Within r²SCAN+rVV10, LaHfOx glass (La:Hf = 95:5) (remark: a learned potential made the glass) is found to have a volumetric mass density of 6.369 g/cm³, a Young's modulus of 74.4 GPa, a mean number of nearest neighbours around a cation of 6.33, an average nearest-neighbor bond length of 2.436 Å and an energy of formation from the elements of -3.65 eV/atom. Hf0.67Si0.25Sr0.08Ox glass was studied in r²SCAN+rVV10 (remark: a learned potential made the glass), where its volumetric mass density equals 7.271 g/cm³, its Young's modulus equals 119 GPa, its mean number of nearest neighbours around a cation equals 5.83, its average nearest-neighbor bond length equals 2.078 Å and its energy of formation from the elements equals -3.51 eV/atom. Ga0.69Zr0.19In0.12Ox glass was studied in r²SCAN+rVV10 (remark: a learned potential made the glass), where its volumetric mass density equals 5.506 g/cm³, its Young's modulus equals 117 GPa, its mean number of nearest neighbours around a cation equals 5.05, its average nearest-neighbor bond length equals 1.982 Å and its energy of formation from the elements equals -2.33 eV/atom. Within r²SCAN+rVV10, Si-Sr-O-N glass (cation ratio Si:Sr = 83:17, N/(N+O) = 0.83) (remark: a learned potential made the glass) is found to have a volumetric mass density of 3.306 g/cm³, a Young's modulus of 170 GPa, a mean number of nearest neighbours around a cation of 4.49, an average nearest-neighbor bond length of 1.988 Å and an energy of formation from the elements of -1.45 eV/atom. La0.57Zr0.24Si0.19Ox glass was studied in r²SCAN+rVV10 (remark: a learned potential made the glass), where its volumetric mass density equals 5.529 g/cm³, its Young's modulus equals 88.4 GPa, its mean number of nearest neighbours around a cation equals 6.31, its average nearest-neighbor bond length equals 2.306 Å and its energy of formation from the elements equals -3.61 eV/atom. Hf-Al-O-N glass (cation ratio Hf:Al = 67:33, N/(N+O) = 0.14) was studied in r²SCAN+rVV10 (remark: a learned potential made the glass), where its volumetric mass density equals 7.954 g/cm³, its Young's modulus equals 151 GPa, its mean number of nearest neighbours around a cation equals 5.62, its average nearest-neighbor bond length equals 2.035 Å and its energy of formation from the elements equals -3.27 eV/atom. amorphous In46Zn37Sn17 oxide was studied in r²SCAN+rVV10 (remark: a learned potential made the glass), where its volumetric mass density equals 6.448 g/cm³, its Young's modulus equals 108 GPa, its mean number of nearest neighbours around a cation equals 5.16, its average nearest-neighbor bond length equals 2.090 Å and its energy of formation from the elements equals -1.71 eV/atom. Within r²SCAN+rVV10, In–Ge–Te glass (14 at.% In, 50 at.% Ge and 36 at.% Te) (remark: a learned potential made the glass) is found to have a volumetric mass density of 5.610 g/cm³, a Young's modulus of 40.3 GPa, an average number of nearest neighbors per atom of 3.45, an average nearest-neighbor bond length of 2.679 Å and an energy of formation from the elements of 0.000212 eV/atom. Within DFT (r2SCAN), glassy W–Ti–Si (70 at.% W, 11 at.% Ti and 19 at.% Si) (remark: a learned potential made the glass) is found to have a volumetric mass density of 14.77 g/cm³, an average number of nearest neighbors per atom of 12.5, an average nearest-neighbor bond length of 2.830 Å and an energy of formation from the elements of 0.122 eV/atom. Within DFT (r2SCAN), glassy Co–W–B (81 at.% Co, 5 at.% W and 14 at.% B) (remark: a learned potential made the glass) is found to have a volumetric mass density of 9.367 g/cm³, an average number of nearest neighbors per atom of 12.3, an average nearest-neighbor bond length of 2.446 Å and an energy of formation from the elements of 0.0876 eV/atom. Within r²SCAN+rVV10, Si-O-N glass (N/(N+O) = 0.54) (remark: a learned potential made the glass) is found to have a volumetric mass density of 2.890 g/cm³, a Young's modulus of 190 GPa, a mean number of nearest neighbours around a cation of 4.01, an average nearest-neighbor bond length of 1.700 Å and an energy of formation from the elements of -1.84 eV/atom. Within r²SCAN+rVV10, Hf0.55Ta0.25Al0.2Ox glass (remark: a learned potential made the glass) is found to have a volumetric mass density of 8.178 g/cm³, a Young's modulus of 140 GPa, a mean number of nearest neighbours around a cation of 5.97, an average nearest-neighbor bond length of 2.033 Å and an energy of formation from the elements of -3.44 eV/atom.